crystal & space group & method & θ$_{D}$ from the mean sound velocity [K] \\
\hline
Cs$_{4}$Sb$_{3}$As$_{3}$ & Cm & PET-OMat-S (machine-learned potential) & 103.9 \\
SnSiC$_{2}$ & P-4m2 & PBEsol & 661.7 \\
NiFeMn & P3m1 & PBEsol & 602.0 \\
Mg4SnSiGe2O12 & P1 & rigid-ion Morse (force field) & 526.5 \\
Mg2SnGeN4 & Pc & PBEsol & 543.0 \\
AlScN$_{2}$ & P4/mmm & PBE & 968.4 \\
Y$_{4}$PN$_{3}$ & Pm-3m & PET-OMat-S (machine-learned potential) & 521.3 \\
Sr2SbVO6 & Amm2 & PET-OMat-S (machine-learned potential) & 349.8 \\